[PBEsol] Cs1 F5 Rb1 Sb1 (space group No. 38): average high-frequency dielectric constant = 2.465, long-wavelength index of refraction (isotropic average) = 1.570
[r²SCAN+D4] Ga1 In1 S1 Te2 (space group No. 9): average high-frequency dielectric constant = 7.251, long-wavelength index of refraction (isotropic average) = 2.693
[PBEsol] CuPS3 (space group P42/mnm), at 6 GPa (remark: doubtful): average high-frequency dielectric constant = 9.367, long-wavelength index of refraction (isotropic average) = 3.061
[r²SCAN+D3(BJ)] Br3 Cl3 Cs2 In1 Na1 (space group No. 42): average high-frequency dielectric constant = 2.969, long-wavelength index of refraction (isotropic average) = 1.723
[r²SCAN+D3(BJ)] K2GeBr4 (space group C2/m), -0.5% biaxial strain in the (001) plane: average high-frequency dielectric constant = 3.747, long-wavelength index of refraction (isotropic average) = 1.936
[PBEsol] Pb1 Rb2 Se4 Sn1 Sr1 (space group No. 8) (remark: doubtful): average high-frequency dielectric constant = 6.778, long-wavelength index of refraction (isotropic average) = 2.603
[PBEsol] Ag1 As1 S4 Sn1 (space group No. 74) (remark: doubtful): average high-frequency dielectric constant = 11.77, long-wavelength index of refraction (isotropic average) = 3.431
[PBEsol] ordered Si0.5Ge0.5O2 (space group No. 82): average high-frequency dielectric constant = 2.516, long-wavelength index of refraction (isotropic average) = 1.586, signed birefringence (n_ε − n_ω) = 0.012
[AK13] Al1 As1 O1 Zn1 (space group No. 29): average high-frequency dielectric constant = 6.445, long-wavelength index of refraction (isotropic average) = 2.539
[PBEsol] Ga1 Hg2 Na1 S4 (space group No. 121) (remark: doubtful): average high-frequency dielectric constant = 7.282, long-wavelength index of refraction (isotropic average) = 2.699
[r2SCAN] TlAsF4 (space group C2): average high-frequency dielectric constant = 2.626, long-wavelength index of refraction (isotropic average) = 1.620
[r²SCAN+D3(BJ)-ATM] Li7 O6 Ta1 (space group No. 146), under uniaxial strain of +2.4% in the [0001] direction: average high-frequency dielectric constant = 3.236, long-wavelength index of refraction (isotropic average) = 1.799, signed birefringence (n_ε − n_ω) = 0.058